Simulation summary

With HSE06, we obtain for AlTe (aluminium monotelluride) (P63/mmc) a theoretical E_g^dir of 2.80 eV, a bandgap calculated with spin–orbit coupling (SOC) of 1.84 eV, a theoretical density of 3.79 g/cm^3 and an energy above the convex hull of competing phases of 5 meV/atom.
Calculations on CsMgAlS3 (C2221) with HSE06 yield a theoretical E_g^dir of 4.49 eV.